{"formula": "orthorhombic HfZr2Pt2NiAl3", "sg": "Amm2", "xc": "HSE06", "volume [Å³/atom]": 16.9}
{"formula": "CoMoP2", "sg": "P63/mmc", "xc": "r2SCAN", "volume [Å³/atom]": 13.1}